Calculated properties

Q: What does hybrid DFT (HSE06) give for Hf substitutional at the Mo site of freestanding single-layer 2H-MoS2 (remark: such values missed their lab check)?
A: The transition level ε(−1/−2) measured from the VBM is 1.83 eV, the transition level ε(−1/−2) measured down from the CBM is 0.39 eV and the CTL (-1/-2) w.r.t. vacuum is -4.54 eV.

Task: estimate the DD-RSH-CAM result for Cu on the Zr site (Cu_{Zr}) in m-O2Zr (remark: less sure for a partly filled d or f shell; this method missed its lab check).
Answer: transition level ε(+1/0) measured from the VBM 1.92 eV, transition level ε(+1/0) measured down from the CBM 4.37 eV, transition level ε(0/−2) measured from the VBM 1.97 eV, transition level ε(0/−2) measured down from the CBM 4.32 eV, transition level ε(−2/−3) measured from the VBM 5.59 eV and transition level ε(−2/−3) measured down from the CBM 0.70 eV

Task: estimate the DD-r²SCAN result for an interstitial Mn atom (Mn_{i}) in zinc-blende Si0.5Ge0.5 (F-43m) (alloy with ordered site occupancy, spin-only moment 5 μ_B at charge state +2, 4 μ_B at charge state +1).
Answer: transition level ε(+2/+1) measured from the VBM 0.28 eV and transition level ε(+2/+1) measured down from the CBM 0.82 eV

Q: What does DD-r²SCAN give for O on the N site (O_{N}) in β-N4Si3 (3-fold Si-coordinated N site, mean distance 1.74 Å, total magnetic moment 1 μB for q = -2 and 0 μB for q = -3, metastable configuration for q = -2) (remark: it has rearranged away from the named sites; one charge is never the lowest (negative U))?
A: The transition level ε(−2/−3) measured from the VBM is 4.27 eV and the transition level ε(−2/−3) measured down from the CBM is 2.68 eV.

Q: What does r²SCAN with HSE06 band edges + a polaron self-interaction correction give for Ta on the C site (Ta_{C}) in 4H-CSi (lattice site of multiplicity 2 and Wyckoff letter a, bonded to 4 Si, bond lengths averaging 1.89 Å) (remark: spin-orbit coupling matters here, and is left out; less sure for a partly filled d or f shell; the host's gap may be too narrow)?
A: The transition level ε(+1/0) measured from the VBM is 2.36 eV and the transition level ε(+1/0) measured down from the CBM is 0.78 eV.

Q: What does G₀W₀@r²SCAN + r²SCAN relaxation energies give for Hf on the Ca site (Hf_{Ca}) in cubic CaF2 (remark: spin-orbit coupling matters here, and is left out; less sure for a partly filled d or f shell; the host's gap may be too narrow; not converged with the cell's size; not checked against measurements)?
A: The transition level ε(+2/+1) measured from the VBM is 8.32 eV.

Task: estimate the dielectric-dependent range-separated hybrid r²SCAN result for an adatom of O on free-standing monolayer WS2 (2H) under 2% biaxial compression (remark: such values missed their lab check).
Answer: transition level ε(0/−1) measured from the VBM 2.94 eV, transition level ε(0/−1) measured down from the CBM 0.18 eV and CTL (0/-1) w.r.t. vacuum -3.42 eV

Task: estimate the DD-RSH-CAM result for an interstitial W atom (W_{i}) in α-OSn (P4/nmm) (remark: an unsure finite-size correction; a lower state may be missing; spin-orbit coupling matters here, and is left out; less sure for a partly filled d or f shell; the host's gap may be too wide; this method missed its lab check).
Answer: transition level ε(+1/0) measured from the VBM 0.47 eV and transition level ε(+1/0) measured down from the CBM 0.03 eV

Q: What does DD-r²SCAN give for Pd on Zn's site in wurtzite ZnO (P63mc) (net spin 2 μB at charge +2 and 3 μB at charge +1)?
A: The transition level ε(+2/+1) measured from the VBM is 0.30 eV and the transition level ε(+2/+1) measured down from the CBM is 3.04 eV.

Task: estimate the r²SCAN with HSE06 band edges result for an interstitial As atom (As_{i}) in rhombohedral BaO3Ti (remark: a lower state may be missing; the host's gap is unsure).
Answer: transition level ε(+3/+1) measured from the VBM 3.06 eV, transition level ε(+3/+1) measured down from the CBM 0.90 eV, transition level ε(+1/−1) measured from the VBM 3.19 eV and transition level ε(+1/−1) measured down from the CBM 0.77 eV

Task: estimate the DD-RSH-CAM result for Sb on the Si site (Sb_{Si}) in sinoite (N2OSi2) (remark: a charge may not be stable; the host's gap may be too wide; this method missed its lab check).
Answer: transition level ε(+1/0) measured from the VBM 4.32 eV, transition level ε(+1/0) measured down from the CBM 3.79 eV, transition level ε(0/−1) measured from the VBM 4.42 eV and transition level ε(0/−1) measured down from the CBM 3.68 eV

Q: What does r²SCAN+rVV10 with HSE06 band edges give for Al on Ge's site in Ge4Se3S (P-1) (an ordered alloy, on the 2i site with 1 S + 2 Se neighbours at a mean 2.53 Å) (remark: a charge may not be stable; this method missed its lab check)?
A: The transition level ε(+1/0) measured from the VBM is 0.58 eV, the transition level ε(+1/0) measured down from the CBM is 0.87 eV, the transition level ε(0/−1) measured from the VBM is 0.79 eV and the transition level ε(0/−1) measured down from the CBM is 0.67 eV.

Task: estimate the rev-vdW-DF2 result for Br_ad on free-standing ML 2H-WSe2 (remark: such values missed their lab check).
Answer: transition level ε(+1/0) measured from the VBM -0.38 eV, transition level ε(+1/0) measured down from the CBM 1.98 eV, CTL (+1/0) w.r.t. vacuum -5.70 eV, transition level ε(0/−1) measured from the VBM 0.59 eV, transition level ε(0/−1) measured down from the CBM 1.01 eV and CTL (0/-1) w.r.t. vacuum -4.72 eV

Q: What does DD-r²SCAN give for an O vacancy (V_{O}) in alpha-BeO (most stable geometry for each charge state) (remark: not checked against measurements)?
A: The transition level ε(+2/+1) measured from the VBM is 5.06 eV, the ∂(ε(+2/+1) − E_VBM)/∂P is -23 meV/GPa and the pressure coefficient of the depth of the (+2/+1) charge transition level below the conduction band edge is 74 meV/GPa.

Q: What does hybrid DFT (HSE06) give for an adsorbed Cl adatom on a free-standing single puckered layer of SnS (remark: one charge is never the lowest in HSE06 (negative U); such values missed their lab check)?
A: The transition level ε(+1/0) measured from the VBM is 0.97 eV, the transition level ε(+1/0) measured down from the CBM is 1.26 eV, the CTL (+1/0) w.r.t. vacuum is -4.24 eV, the transition level ε(0/−1) measured from the VBM is 0.83 eV, the transition level ε(0/−1) measured down from the CBM is 1.40 eV and the CTL (0/-1) w.r.t. vacuum is -4.38 eV.

Q: What does r²SCAN with HSE06 band edges + a polaron self-interaction correction give for Ca on the Hf site (Ca_{Hf}) in HfO2 (Pca2_1) (remark: a charge may not be stable; the host's gap may be too narrow; the carriers probably lie mostly on the host's atoms)?
A: The transition level ε(−1/−2) measured from the VBM is 1.10 eV and the transition level ε(−1/−2) measured down from the CBM is 4.98 eV.

Task: estimate the DD-r²SCAN result for Mo on the In site (Mo_{In}) in bixbyite In2O3 (most stable geometry for each charge state) (remark: not checked against measurements).
Answer: transition level ε(+3/+2) measured from the VBM 1.85 eV, ∂(ε(+3/+2) − E_VBM)/∂P -19 meV/GPa and pressure coefficient of the depth of the (+3/+2) charge transition level below the conduction band edge 55 meV/GPa

Q: What does r²SCAN with HSE06 band edges + a hydrogenic model with r²SCAN's band mass give for Zn on the Al site (Zn_{Al}) in CuAu-ordered Ga0.5Al0.5As (alloy with an ordered atomic arrangement) (remark: this method missed its lab check)?
A: The transition level ε(0/−1) measured from the VBM is 0.04 eV and the transition level ε(0/−1) measured down from the CBM is 1.81 eV.

Task: estimate the G₀W₀@r²SCAN + r²SCAN relaxation energies result for an interstitial Ta atom (Ta_{i}) in zinc-blende BN (remark: a lower state may be missing; spin-orbit coupling matters here, and is left out; less sure for a partly filled d or f shell; an unsure finite-size correction; a charge may not be stable; the host's gap may be too narrow; the guest may have taken a host atom's site; not converged with the cell's size; not checked against measurements).
Answer: transition level ε(+5/+4) measured from the VBM 1.02 eV and transition level ε(+4/+3) measured from the VBM 1.16 eV

Task: estimate the rev-vdW-DF2 result for adsorbed Bi atom (Bi_ad) on free-standing monolayer 1T-ZrSe2 (remark: a carrier spreads over the cell; its spin or shape changed in this method; such values missed their lab check).
Answer: transition level ε(+1/0) measured from the VBM 0.29 eV, transition level ε(+1/0) measured down from the CBM 0.16 eV and CTL (+1/0) w.r.t. vacuum -5.47 eV

Q: What does r²SCAN with HSE06 band edges + a polaron self-interaction correction give for Zn on Ge's site in rutile GeO2 (P42/mnm) (remark: may be too deep; the host's gap may be too narrow)?
A: The transition level ε(−1/−2) measured from the VBM is 1.86 eV and the transition level ε(−1/−2) measured down from the CBM is 1.89 eV.

Q: What does DD-r²SCAN give for Br on the O site (Br_{O}) in sapphire (Al2O3) (net magnetization 0 μB (q = +5), 1 μB (q = +4)) (remark: it has rearranged away from the named sites; one charge is never the lowest (negative U); an unsure charge correction)?
A: The transition level ε(+5/+4) measured from the VBM is 2.06 eV and the transition level ε(+5/+4) measured down from the CBM is 8.08 eV.

Task: estimate the DD-r²SCAN result for a substitutional Ni dopant (Ni_{C}) in cubic diamond (C) (net magnetization 2 μB (q = 0), 3 μB (q = -1)) (remark: the spin is unsure).
Answer: transition level ε(0/−1) measured from the VBM 2.64 eV and transition level ε(0/−1) measured down from the CBM 2.94 eV
As measured, C (diamond, Fd-3m) has a defect level above the valence band of 3 eV (for Ni, substitutional Ni, 0/- transition (acceptor), photo-EPR).

Task: estimate the DD-r²SCAN result for a defect pair of a Zn vacancy and W on the In site (V_{Zn}–W_{In}) in GaInO4Zn (P2/m) (cation-ordered supercell, global-minimum configuration found per charge state) (remark: not checked against measurements).
Answer: transition level ε(+1/0) measured from the VBM 3.20 eV, ∂(ε(+1/0) − E_VBM)/∂P -4 meV/GPa and pressure coefficient of the depth of the (+1/0) charge transition level below the conduction band edge 27 meV/GPa